DFT results

transition-state theory on HSE06-D3(BJ)//r2SCAN+rVV10 gives the reaction Hf(NEtMe)4 → HfC12H32N4(H)* (in which the surface's O-H bond parts, with what it took from the surface in brackets; Hf(NEtMe)4 = tetrakis(ethylmethylamido)hafnium) at a full inhibitor layer of aniline (bound by aniline + OH* → C6H6N* + H2O; 4.2 per nm²), less one molecule per cell, on a-HfO<sub>2</sub> (6.7 OH/nm²) (1.19 nm² periodic slab, gas held at 10 Pa) (remark: not checked against measurements; crowded by its periodic images; one patch of a glass that a learned potential made; the product can fall back, so it assumes a further step that takes 1 s; with estimated vibrations) a log10 of the net turnover frequency in s⁻¹ at 150 °C, neglecting competing reactions of -6.0, a log10 of the net turnover frequency in s⁻¹ at 250 °C, neglecting competing reactions of -8.4 and a log10 of the net turnover frequency in s⁻¹ at 350 °C, neglecting competing reactions of -10.0. transition-state theory on optB88-vdW//r2SCAN+rVV10 gives the reaction CCTBA → Co2(CO)5(C6H10)* + CO* (CCTBA = dicobalt hexacarbonyl tert-butylacetylene) at a full inhibitor layer of aniline (bound by aniline → C6H6N* + ½ H2; 1.9 per nm²) on clean (0001) facet of Ru (1.57 nm² periodic slab, gas held at 10 Pa) (remark: not checked against measurements; from a constrained structure, not a true saddle; the top may be a constrained point on the way into the layer; with estimated vibrations) an Arrhenius activation energy E<sub>a</sub> with the adsorbed state as initial state, T = 250 °C of 0.05 eV, a log10 of the rate constant from the adsorbed state in s⁻¹ at 250 °C of 9.3 and a log10 of the reactive sticking probability at 250 °C of 0.0. transition-state theory on rev-vdW-DF2//r2SCAN+rVV10 predicts that MoCl5 adsorbed on a full inhibitor layer of methanesulfonic acid (bound by MeSO3H → CH3SO3* + ½ H2; 5.6 per nm²) on bare TiN(100) (1.78 nm² cell) (remark: not checked against measurements; the adsorbed precursor is ionized, so this holds only at about one per cell; with estimated vibrations) has an Arrhenius activation energy for molecular desorption (400 °C) of 0.67 eV, a common logarithm of k<sub>des</sub> in s⁻¹ for the molecularly adsorbed species leaving intact at 250 °C of 10.4, a common logarithm of k<sub>des</sub> in s⁻¹ for the molecularly adsorbed species leaving intact at 400 °C of 11.9 and a common logarithm of k<sub>des</sub> in s⁻¹ for the molecularly adsorbed species leaving intact at 550 °C of 12.8. r2SCAN+rVV10 predicts that the reaction [C6H5N]H* + SiH3(NSi2H6) → [C6H5N]SiH3* + disilazane at a full inhibitor layer of aniline (bound by aniline → C6H6N* + ½ H2; 2.7 per nm²) on bare W(110) (1.48 nm² cell) (remark: not checked against measurements; from a constrained structure, not a true saddle) has an apparent activation energy relative to the separated reactants of -0.37 eV and a barrier height measured from the adsorbed state of 0.28 eV. HSE06-D3(BJ)//r2SCAN+rVV10 gives the reaction Ru(PhEt)(Et-chd) → Ru(PhEt)* + Et-chd (with further changes of bonds; Ru(PhEt)(Et-chd) = (1-ethyl-1,4-cyclohexadiene)(ethylbenzene)ruthenium) on α-cristobalite SiO2(101) with 4.9 single silanols per nm² (1.63 nm² cell) (remark: not checked against measurements; other bonds change too) an adsorbed-product state energy with respect to the isolated reactants of 0.33 eV, a reaction energy including product desorption, relative to the separated reactants of 0.67 eV and a reaction energy for desorption of the gaseous product of 0.34 eV. r2SCAN+rVV10 gives tricarbonyl(trimethylenemethane)ruthenium adsorbed on a full inhibitor layer of butanoic acid (bound by nPrCOOH → C4H7O2* + ½ H2; 6.1 per nm²), less one molecule per cell, on clean (111) facet of Cu (slab cell with a surface area of 1.48 nm²) (remark: not checked against measurements) an adsorption energy for molecular (undissociated) adsorption, negative if favourable of -0.49 eV.